DFT results

Formula & Symmetry & Case & Method & Remark & Result \\
\hline
tetragonal tungsten bronze Ba3Ta5O15 & - & (110)-oriented surface & r²SCAN & - & work function Φ 2.44 eV \\
MoNiSi & Pnma, No. 62 & - & r²SCAN & the crystal is unstable & negative of the reaction energy (−ΔEr) with solid S 1.26 eV per S atom \\
Sb2AsS2 & C2/m, No. 12 & (20-1)-oriented surface & r²SCAN+rVV10 & - & E_vac − E_VBM 4.51 eV \\
3R-Y2Ni7 & - & - & r²SCAN & - & atomic volume 13.8 Å^3/atom \\